DFT results

Calculations on La2AgAuIn2Ga4 [C2] (+1.6% biaxial strain in the (001) plane) with PET-OMat-S (machine-learned potential) yield a lowest q = 0 optical phonon frequency ν_opt (minus sign if imaginary) of 36.14 cm-1.
Calculations on monoclinic InSb3Se3Te3 [#6] with DFT-LDA (remark: doubtful: the gap is so narrow that the bands may be crossed or inverted) yield a theoretical E_g (direct) of 0.540 eV.
Calculations on TiV3C2 [P3m1] with GGA-PBEsol yield a DOS near E_F (about ±0.2 eV) of 0.821 states/eV per atom, an unscreened plasma energy averaged over polarisation directions of 2.898 eV, a Drude ħω_p (ab-plane component) of 3.064 eV, a c-axis unscreened plasma energy of 2.535 eV, a ⟨ρλ⟩ (orientational average) of 13.17 10⁻¹⁶ Ω m² and a resistivity–mean free path product in the basal plane of 11.83 10⁻¹⁶ Ω m².
Calculations on monoclinic AcSr2NaTe2Se2 [#10] (+2% strain applied along the [010] axis) with r²SCAN yield a static dielectric constant of 14.2.
Calculations on V2MoIr [Fm-3m] with PET-OMat-S (machine-learned potential) yield a polycrystalline shear modulus in the Voigt-Reuss-Hill approximation of 95.56 GPa, a Hill Young's modulus E_H of 253.1 GPa, an elastic constant C11 of 386.7 GPa, an elastic constant C12 of 166.6 GPa, an elastic constant C44 of 86.96 GPa and a Poisson's ratio ν_H in the Hill approximation of 0.324.
Calculations on tetragonal FeRbSe2 [#119] with SevenNet-0 (machine-learned potential) (remark: not the ground state) yield a heat of formation of -0.56 eV/atom.
Calculations on tetragonal VGeO4 [#82] (-2% strain applied along the [001] axis) with GGA-PBEsol yield a cell volume per atom of 18.2 Å³ per atom.
Calculations on tetragonal CuAgSb2S4 [#121] with GGA-PBEsol yield a density ρ of 5.393 g/cc, an average nearest-neighbor distance of 2.423 angstrom, a unit cell dimension a of 6.607 angstrom, a lattice parameter c of 7.663 angstrom and an average nearest-neighbor distance at the 4-coordinate Sb site of 2.607 angstrom.
With HISS, we obtain for ZrTi2N3 [P4/nmm] a cell volume per atom of 10.2 Å³ per atom.
Calculations on tetragonal GaRuSr [#129] with HISS yield a DOS near E_F (about ±0.2 eV) of 0.243 states/eV per atom.
Calculations on tetragonal Ga7As6Bi [#119] with GGA-PBEsol yield a polycrystalline shear modulus in the Voigt-Reuss-Hill approximation of 35.74 GPa, a Hill Young's modulus E_H of 90.26 GPa, an elastic constant C11 of 115.6 GPa, an elastic constant C12 of 30.20 GPa, an elastic constant C13 of 45.71 GPa and an elastic constant C33 of 96.75 GPa.
With r²SCAN, we obtain for orthorhombic Hf2Ti2CN3 [#44] a DOS near E_F (about ±0.2 eV) of 0.317 states/eV per atom.
With DFT-LDA, we obtain for cubic ZnIrFeHf [#216] a cell volume per atom of 13.9 Å³ per atom.
Calculations on orthorhombic NiCoRuW [#47] with HSE (remark: doubtful) yield a heat of formation of 0.02 eV/atom.
With rSCAN, we obtain for rhombohedral InAsO3 [#160] (remark: doubtful: it includes the strain energy of another functional's geometry) a heat of formation of -1.51 eV/atom.
Calculations on LiBiF6 [P312] with HISS yield a theoretical band gap of 6.59 eV.